| formula | symmetry | case | theory | remark | result |
|---|---|---|---|---|---|
| rhombohedral La8As3P3N | R-3m | neutral arsenic vacancy defect, supercell of 30 atoms | r²SCAN | - | mean density of states in a window of roughly ±0.4 eV centred on E_F 0.567 states/eV per atom |
| Ca2AgSi3 | Fmmm | Pt substituting for Ag, 1 in 4 | r²SCAN | - | cell parameter a 8.261 Å; unit cell dimension b 8.630 Å; c-axis length 14.31 Å; ⟨d⟩ from the doped site to its 3 NNs 2.370 Å; relative variation of the volume per atom -0.975 % |
| rhombohedral LaHCl2 | R3m | isolated sheet, 2L | HSE06+D3 | - | cleaving energy 0.17 J m⁻² |
| Au4Ag | I4/mmm | In substituting for Ag, 1 in 5 | HSE06 | doubtful | substitution energy E_sub -0.50 eV |
| trigonal HfZr2Se3Te3 | P3m1 | tellurium-site bismuth (site 3 of 3), 1/12 substitution | HSE06+D3(BJ) | - | substitution energy E_sub 1.66 eV |
| hexagonal Ca3AuSn3Ge2 | P-62m | (10-10) surface plane, 19.6 Å thick | HISS | - | work function 3.09 eV |
| La3HfBi5 | P63/mcm | - | PBEsol | - | mean density of states in a window of roughly ±0.4 eV centred on E_F 0.395 states/eV per atom |
| cubic HfTiNi4 | F-43m | neutral hafnium antisite on the titanium site, supercell of 24 atoms | MS0 | - | mean density of states in a window of roughly ±0.4 eV centred on E_F 0.865 states/eV per atom |
| cubic WMo3 | Fm-3m | molybdenum-site iron (next to 4 Mo and 4 W), 16.7% Fe-doped | r²SCAN | - | cell parameter a 6.257 Å; ⟨d⟩ from the doped site to its 8 NNs 2.706 Å; relative variation of the volume per atom -2.521 % |
| Y4Ag | I4/m | Pb substituting for Ag, 1 in 5 | PBEsol | - | substitution energy E_sub -0.42 eV |
| orthorhombic Ir2Pd2Co3NiSi4 | Fmm2 | - | PBEsol | - | formation energy from the elements -0.55 eV atom⁻¹ |
| Ca2Ag2BiSb | Pmc21 | - | r2SCAN+D3(BJ)-ATM | - | formation energy from the elements -0.73 eV atom⁻¹ |
| cubic manganese diantimonide | Pa-3 | (1 1 1) surface plane, 7.5 Å thick | PBEsol+DMFT | - | largest persistent d-electron local moment in the paramagnet 3.382 Bohr magnetons; largest instantaneous d-shell magnetic moment 3.556 Bohr magnetons |
| Cd7HgSe8 | P3m1 | neutral Se vacancy (site 1 of 8), 48-atom cell, from the pure elements | r²SCAN | - | E_form 3.15 eV |
| Hf2TiSe2Te4 | - | neutral tellurium vacancy defect (next to 1 Hf and 2 Ti) in a sheet, supercell of 27 atoms | r²SCAN | - | work function 4.77 eV |
| orthorhombic LiLaGe2 | Pnma | germanium-site silicon (4-fold site), 1/16 substitution | r²SCAN | - | substitution energy E_sub 0.25 eV |